α-cristobalite SiO2(101) with 4.9 single silanols per nm², Hf atom (bonded to 4 O, and to O of the surface) of intact adsorbed Hf(OEt)4, coverage 0.61 per nm²
functional: HSE06 ΔSCF on r2SCAN+rVV10 geometries
remark: its lab check passed, but had no case like this; its calibration, in a metal, may not carry over; at best metastable, as a reacted form is lower; less sure for a transition metal in a compound
E_B(Hf 4f7/2) (adsorbate-free surface E_vac = 0, calibrated to one experimental line): 21.55 eV

amorphous HfO2 with 6.7 OH per nm², surface Hf atom (bonded to 6 O, and to N of the adsorbate; 3.0 Å below the adsorbate-free surface's top heavy atom) beside intact adsorbed aniline, coverage 0.84 per nm²
functional: r2SCAN ΔSCF on r2SCAN+rVV10 geometries
remark: its lab check passed, but had no case like this; one small patch, and a learned potential made the glass; its calibration, in a metal, may not carry over; less sure for a transition metal in a compound
E_B(Hf 4f7/2) (adsorbate-free surface E_vac = 0, calibrated to one experimental line): 20.84 eV

a-Si3N4 surface at coverages of 4.3 nm⁻² for NH2 and 4.3 nm⁻² for NH, Hf atom (bonded to 4 O, and to 2 N of the surface) of intact adsorbed Hf(OMe)4, 0.86 nm⁻² coverage
functional: HSE06 ΔSCF on r2SCAN+rVV10 geometries
remark: its lab check passed, but had no case like this; one small patch, and a learned potential made the glass; the surface is metastable, as it has a lower form; its calibration, in a metal, may not carry over; less sure for a transition metal in a compound
E_B(Hf 4f7/2) (adsorbate-free surface E_vac = 0, calibrated to one experimental line): 20.40 eV

bare (111)-oriented rhodium surface, Hf atom (bonded to 4 Cl, and to 3 Rh of the surface) of intact adsorbed HfCl4, 1.01 nm⁻² coverage
functional: r2SCAN ΔSCF on r2SCAN+rVV10 geometries
remark: its lab check passed, but had no case like this; its calibration, in a metal, may not carry over; less sure for a transition metal in a compound
Hf 4f7/2 core-level binding energy relative to E_F (calibrated against one experimental peak): 15.63 eV

Ge(100)-2×1 surface saturated with H–Ge–Ge–OH dimers, all oriented the same way within a row, Hf atom (in Cl3Hf; bonded to 3 Cl, and to 2 O of the surface) of the adsorbed product of the step O-H* + HfCl4 → O-HfCl3* + HCl, 0.78 nm⁻² coverage
functional: PBEsol ΔSCF on r2SCAN+rVV10 geometries
remark: its lab check passed, but had no case like this; its calibration, in a metal, may not carry over; the product may have lower forms; less sure, as electrons probably drifted into a level that the hole pulls down; less sure for a transition metal in a compound
E_B(Hf 4f7/2) (adsorbate-free surface E_vac = 0, calibrated to one experimental line): 20.99 eV

hydroxylated α-Al2O3(1-102), with 4.1 terminal OH and 4.1 bridging OH per nm², Hf atom (in Cl3Hf; bonded to 3 Cl, and to 3 O of the surface) of the adsorbed product of the step O-H* + HfCl4 → O-HfCl3* + HCl, coverage 0.82 per nm²
functional: r2SCAN ΔSCF on r2SCAN+rVV10 geometries
remark: its lab check passed, but had no case like this; its calibration, in a metal, may not carry over; the product may have lower forms; less sure for a transition metal in a compound
E_B(Hf 4f7/2) (adsorbate-free surface E_vac = 0, calibrated to one experimental line): 22.54 eV